Crystal	Space group	Case	Theory	Remark	Result
hexagonal C₂PSiZr₄	P6̄m2	-	PET-OMat-S (machine-learned potential)	-	shear modulus (Hill average) 94.43 GPa; Young's modulus (Hill average) 235.7 GPa; elastic constant C11 255.5 GPa; elastic constant C12 93.59 GPa; elastic constant C13 106.3 GPa; elastic constant C33 280.9 GPa
triclinic Ag₇Cu	P1̄	neutral Ag monovacancy (V_{Ag}) (site 4 of 4), cell size N_atoms = 24	DFT (PBEsol)	doubtful: the k-mesh, or the interpolation on it, may be too coarse	density of states within about 0.4 eV of the Fermi level 0.259 states/eV per atom
monoclinic GePdSe₃	C2/m	Al-for-Ge substitution (Al_{Ge}), site fraction 1/6	PET-OMat-S (machine-learned potential)	doubtful: it includes the strain energy of another functional's geometry	substitution energy -0.9 eV
tetragonal AuBa₂InO₄	P4/mmm	neutral Ba monovacancy (V_{Ba}), cell size N_atoms = 32	HSE06 hybrid DFT	-	theoretical widest gap near the Fermi level 2.501 eV; theoretical gap between filled and empty levels 0.061 eV; net spin moment of the cell 2 μB; largest spin moment on one atom 0.190 μB
cubic AuNi₄S₈	F4̄3m	In-for-Au substitution (In_{Au}), site fraction 1/4	r2SCAN meta-GGA	-	substitution energy -0.8 eV
ordered Hf₀.₇₅Zr₀.₂₅S₂	-	Te-for-S substitution (Te_{S}) (next to 2 Hf and 1 Zr) in a sheet, site fraction 1/24	r2SCAN meta-GGA	-	ionization potential 6.5 eV
cubic AlNbO₄	F4̄3m	P-for-O substitution (P_{O}), site fraction 1/16	DFT (PBEsol)	-	theoretical widest gap near the Fermi level 2.047 eV; theoretical gap between filled and empty levels 1.024 eV
Cd2GeAs4	Pnma	Hg substituting for Cd, 1 in 8	r²SCAN+SOC	-	theoretical widest gap near the Fermi level 0.306 eV; theoretical gap between filled and empty levels 0.306 eV
trigonal Nb₂PtS₈Ti	P3m1	-	PBEsol+DMFT	-	largest lasting moment of a d shell in the paramagnet 0.183 μB; largest instantaneous moment of a d shell 1.678 μB
cubic CIn₂Ni₆	Fm3̄m	-	HSE06 hybrid DFT	-	density of states within about 0.2 eV of the Fermi level 0.457 states/eV per atom
beta-NOTa	-	Se-for-Ta substitution (Se_{Ta}), site fraction 1/8	r²SCAN+rVV10	-	net spin moment of the cell 1 μB; largest spin moment on one atom 0.502 μB
tetragonal CuRu₂Sc₈Zn	I4/mmm	-	SevenNet-0 (machine-learned potential)	-	energy of formation -0.3 eV per atom
NaBeSb	P63/mmc	(11-20) surface, 6.2 Å film	r2SCAN meta-GGA	-	surface energy 0.8 J/m²
monoclinic PdSe₄Sn	C2/m	2D form, 2-layer-thick film	HSE06+D3	-	theoretical band gap 1.1 eV
tetragonal ordered Si₀.₇₅Ge₀.₂₅O₂	P4̄	-	DFT (PBEsol)	-	onset of strong absorption (10 per μm) 6.363 eV; reflectance at 589 nm 5.030 %; refractive index at 589 nm 1.578; extinction coefficient at 589 nm 0.000; refractive index at 193 nm 1.990; extinction coefficient at 193 nm 0.187
tetragonal AsGe₅La₈	I4̄	neutral As antisite on the Ge site (As_{Ge}) (site 1 of 2), 28-atom supercell, elemental reference states	DFT (PBEsol)	-	defect formation energy -1.2 eV
ordered Mg₀.₂₅Zn₀.₇₅O	-	(100)-oriented film, ~11 Å thick, outermost Zn replaced by Cd	HSE12	-	theoretical smallest direct gap 2.938 eV
monoclinic At₂Br	C2	2D form, 3-layer-thick film	r²SCAN+D3(BJ)	-	electron affinity 5.1 eV
triclinic Ge₃Sn₄	P1	neutral Ge monovacancy (V_{Ge}) (site 6 of 6), cell size N_atoms = 28	SCAN	-	density of states within about 0.4 eV of the Fermi level 0.286 states/eV per atom
Cs2AuAs	Cmcm	neutral Au vacancy, 32-atom cell	DD-RSH-CAM	-	theoretical widest gap near the Fermi level 0.873 eV; largest spin moment on one atom 0.228 μB
orthorhombic Fe₅Ni₃PdPt	Amm2	-	DFT (PBEsol)	without LO-TO splitting	top optical phonon 278 cm⁻¹
InGa2	Fd-3m	Hg substituting for In, 1 in 8	HSEsol	doubtful	density of states within about 0.4 eV of the Fermi level 0.394 states/eV per atom
AlInSc	-	(112̄0)-oriented film, ~14 Å thick, outermost Al replaced by Cd	HSE06 hybrid DFT	-	work function 4.4 eV
tetragonal AuCa₂Sr	P4/mmm	neutral Ca monovacancy (V_{Ca}), 32-atom supercell, elemental reference states	DFT-LDA	doubtful: it includes the strain energy of another functional's geometry	defect formation energy 1.5 eV